DFT results

crystal & case & theory & remark & shortest Si–Co bond [Å] & maximum bond distance r$_{max}$(Si–Co) [Å] & Si-Si bond distance [Å] & substrate–adsorbate bond distance d(Si–N) [Å] \\
\hline
clean CoSi$_{2}$(111) surface with Si–Co–Si trilayer termination & surface Si atom (bonded to 3 Co and Si, and to N of the adsorbate; 0.3 Å above the adsorbate-free surface's top heavy atom; one of 2 alike) beside reacted Ta(NMe2)5 (split into C8H24N4Ta (on Co and Si) and C2H6N (on Si)), coverage 0.91 × 10¹⁴ cm⁻² & r²SCAN+rVV10 & other products may be lower & 2.27 & 2.39 & 2.55 & 1.88 \\